Task: estimate the DFT (r2SCAN) result for Ni2In-type Cu$_2$In.
Answer: lattice parameter along the a axis 4.419 Å, c 5.291 Å, ρ 8.979 g/cc and mean NN distance 2.583 Å
When Cu2In (P63/mmc) is measured, a = 4.278, c = 5.249 Å (Ni2In type).

Q: What does DFT (PBE) give for BaTiO$_2$S (Pm) (remark: without LO-TO splitting)?
A: The ω$_{max}$(Γ) is 754 1/cm.

Task: estimate the DFT (LDA) result for MgIn$_3$ (Pm$\bar{3}$m).
Answer: calculated electronic band gap 0.0 eV

Q: What does DFT (PBEsol) give for rhombohedral perovskite potassium metaniobate (started as R3m)?
A: The lattice parameter along the a axis is 5.658 Å, the c is 6.949 Å, the ρ is 4.655 g/cc, the mean NN distance is 2.070 Å and the closest interatomic contact involving niobium is 1.900 Å.
In the lab, KNbO3 (Amm2) shows a density of 4.59 g/cm³ (298 K).